r²SCAN run on La12Co6Sb in Im-3 finished: principal EFG component V_zz at the La site = -7.50 ×10²¹ V/m², La quadrupolar asymmetry parameter η_Q = 0.61, magnitude of e²qQ/h at the La site = 37.4 MHz, highest pure quadrupole resonance frequency of lanthanum = 7.69 MHz, principal EFG component V_zz at the Co site = -4.31 ×10²¹ V/m², Co quadrupolar asymmetry parameter η_Q = 0.03
r²SCAN run on Cu3Au4Al2 in C2/m finished: principal EFG component V_zz at the Al site = -0.69 ×10²¹ V/m², Al quadrupolar asymmetry parameter η_Q = 0.16, magnitude of e²qQ/h at the Al site = 2.46 MHz, highest pure quadrupole resonance frequency of aluminum = 0.735 MHz
r²SCAN+rVV10 run on La4SbTeS2 in Imma finished: principal EFG component V_zz at the Sb site = -1.14 ×10²¹ V/m², Sb quadrupolar asymmetry parameter η_Q = 0.69, magnitude of e²qQ/h at the Sb site = 14.9 MHz, highest pure quadrupole resonance frequency of antimony = 4.16 MHz, principal EFG component V_zz at the Te site = -4.09 ×10²¹ V/m², Te quadrupolar asymmetry parameter η_Q = 0.16
r²SCAN+rVV10 run on PbIn6Cl8 in R-3 finished: principal EFG component V_zz at the Pb site = 2.18 ×10²¹ V/m², Pb quadrupolar asymmetry parameter η_Q = 0.00, principal EFG component V_zz at the In site = -6.11 ×10²¹ V/m², In quadrupolar asymmetry parameter η_Q = 0.77, magnitude of e²qQ/h at the In site = 114 MHz, highest pure quadrupole resonance frequency of indium = 18.1 MHz
r²SCAN run on Hf4C2SbP in P-6m2 finished: principal EFG component V_zz at the P site = -0.12 ×10²¹ V/m², P quadrupolar asymmetry parameter η_Q = 0.00
r²SCAN run on LaPtSi2 in Cmcm finished: principal EFG component V_zz at the La site = 4.00 ×10²¹ V/m², La quadrupolar asymmetry parameter η_Q = 0.15, magnitude of e²qQ/h at the La site = 19.9 MHz, highest pure quadrupole resonance frequency of lanthanum = 4.26 MHz
r²SCAN run on NiPdSe2 in P-1 finished: principal EFG component V_zz at the Ni site = -2.54 ×10²¹ V/m², Ni quadrupolar asymmetry parameter η_Q = 0.67, magnitude of e²qQ/h at the Ni site = 9.94 MHz, highest pure quadrupole resonance frequency of nickel = 5.33 MHz
r²SCAN run on Mg8NiIn5 in I-4 finished: principal EFG component V_zz at the Ni site = -0.35 ×10²¹ V/m², Ni quadrupolar asymmetry parameter η_Q = 0.00, magnitude of e²qQ/h at the Ni site = 1.37 MHz, highest pure quadrupole resonance frequency of nickel = 0.687 MHz